(010)-oriented SrAu$_2$Sn$_2$ surface (P2$_1$/m), 9.2 Å thick film; HSE06 hybrid DFT; density of states within about 0.2 eV of the Fermi level: 0.413 states/eV per atom
V$_2$MoCr (Fm-3m), neutral vanadium on the Mo site, 32-site supercell; DFT (PBEsol); density of states within about 0.4 eV of the Fermi level: 1.021 states/eV per atom
Ca$_2$SnS$_4$ (Ama2); DSH; calculated widest gap near the Fermi level: 4.269 eV; calculated gap between filled and empty levels: 4.269 eV; vs expt.: Ca2SnS4 (orthorhombic): band gap = 2.32 eV
(110)-oriented CaAuZn$_3$ surface (Cmcm), 10.2 Å thick film; DFT (PBEsol); work function: 3.78 eV
AgCuZn$_2$ (I-4m2), neutral Zn vacancy (site 2 of 2), 36-site supercell; r2SCAN meta-GGA; mean outward shift of the defect site's first shell of neighbours: -0.057 Å; largest shift of a host atom: 0.318 Å
InGa$_3$N$_3$As (Cm); DFT (PBEsol); formation energy: -0.08 eV per atom
ZrTiCoPd, slab cut parallel to the (110) plane, ~8 Å thick, indexed on the ordered crystal's axes, outermost Co replaced by Ni; DFT (PBEsol); density of states within about 0.2 eV of the Fermi level: 0.980 states/eV per atom
Hf2ZrSiC4 (P3m1); r2SCAN+D3(BJ)+SOC; calculated widest gap near the Fermi level: 1.291 eV; calculated gap between filled and empty levels: 1.291 eV
GeBi$_2$Se$_4$ (R3m), atomically thin sheet, layer number N = 1; TASK (remark: doubtful); ionization energy: 4.80 eV
Ca$_2$Pd$_3$NiAs$_4$ (P-4m2), neutral Ni on the As site (site 2 of 3), 30-atom simulation cell, with respect to the elemental phases; HSE06 hybrid DFT (remark: doubtful: it includes the strain energy of another functional's geometry); formation energy: 0.71 eV
(110)-oriented RuPt$_5$ surface (P4/mmm), 3.9 Å thick film; PBEsol+DMFT; largest lasting moment of a d shell in the paramagnet: 0.352 μB; largest instantaneous moment of a d shell: 1.671 μB; mass enhancement of the quasiparticles: 1.095
TaNbCo$_4$ (P-6m2), neutral Co on the Nb site, 36-site supercell; r2SCAN meta-GGA; density of states within about 0.4 eV of the Fermi level: 1.131 states/eV per atom; spin polarisation near the Fermi level: -22.99 %; net spin moment of the cell: 43.3 μB; largest spin moment on one atom: 1.779 μB
(11-20)-oriented NbTi$_2$SiC$_4$ surface (P3m1), 8.1 Å thick film; optB88-vdW; work function: 3.76 eV
Zr2WSi2 (P4/mbm); r2SCAN meta-GGA; bulk modulus: 181 GPa
InGaZnO4 (R3m), Ir substituting for Ga, 1 in 4; HSE06 hybrid DFT (remark: doubtful: it includes the strain energy of another functional's geometry); substitution energy: 5.66 eV
(110)-oriented RbCuC$_2$ surface (P4/mmm), 9.5 Å thick film; optB88-vdW; electron affinity: 2.50 eV
La$_2$PbI$_2$ (R-3m), atomically thin sheet, layer number N = 1; HSE06+D3; mean distance to the nearest neighbour: 3.266 Å; height between the outermost atoms: 7.509 Å; lattice constant a: 4.647 Å
CaSnO3 (R-3), Sr substituting for Ca, 1 in 6; HSE06 hybrid DFT; lattice constant a: 5.520 Å; lattice constant c: 15.49 Å; mean distance from the doped site to its 6 nearest neighbours: 2.506 Å; change in volume per atom: 1.550 %
Ga$_2$AlP$_2$As (Pmm2), substitutional Ge impurity at the Al site (next to 2 As and 2 P), site fraction 1/4; HSE06 hybrid DFT; calculated widest gap near the Fermi level: 1.387 eV; calculated gap between filled and empty levels: 0.000 eV
(110)-oriented Pt$_4$NiAg surface (P4/mmm), 7.8 Å thick film; DFT (PBEsol); density of states within about 0.2 eV of the Fermi level: 1.416 states/eV per atom; spin polarisation near the Fermi level: -23.61 %; largest spin moment on one atom: 0.753 μB
Cs3KCl4 (Cmmm), neutral Cs vacancy (site 2 of 2), 32-atom cell; DFT-LDA; net spin moment of the cell: 0.951 μB; largest spin moment on one atom: 0.119 μB
WVS3Se (P3m1), neutral vanadium vacancy defect (Va_V) (next to 3 S and 3 Se), 36-atom cell; GAM; largest spin moment on one atom: 1.015 μB
HfWCr$_4$ (F-43m), substitutional Cu impurity at the Cr site, site fraction 1/16; MACE-MPA-0 (machine-learned potential); substitution energy: 0.58 eV
(11-20)-oriented MgLaCu$_2$Ga$_2$ surface (P-3m1), 8.5 Å thick film; r2SCAN+SOC; density of states within about 0.2 eV of the Fermi level: 0.709 states/eV per atom
PdNiGe (P4/nmm), In substituting for Pd, 25% In; HSE06 hybrid DFT; density of states within about 0.4 eV of the Fermi level: 0.341 states/eV per atom
Al7P6As (Imm2), neutral P vacancy (site 1 of 3), 28-atom cell; DFT (PBEsol); mean outward shift of the defect site's first shell of neighbours: -0.246 Å; largest shift of a host atom: 0.519 Å
Sc2AgAuSn2S8 (Imm2); DFT (PBEsol); mean distance from Au to its 4 nearest neighbours: 2.445 Å
(0001)-oriented RuRh$_3$ surface (P6$_3$/mmc), 4.3 Å thick film; r2SCAN meta-GGA; work function: 5.21 eV
BaNiCu$_2$ (R3m), neutral Ni vacancy, 32-atom simulation cell, with respect to the elemental phases; r2SCAN+rVV10; formation energy: 0.62 eV
NbRh2Al, (110) film, about 8 Å thick, with Sn for the outermost Al; DFT (PBEsol); mean distance to the nearest neighbour: 2.590 Å; height between the outermost atoms: 7.109 Å; distance from a replaced site to the nearest atom of the rest of the film: 2.679 Å
CaIn$_5$O$_8$ (F-43m), neutral Ca vacancy, 56-atom simulation cell, with respect to the elemental phases; MS0 (remark: doubtful: it includes the strain energy of another functional's geometry); formation energy: 4.52 eV
2H-WS2 (P63/mmc), Mg substituting for W, 1 in 8; PET-OMat-S+D3(BJ) (machine-learned potential); substitution energy: 2.78 eV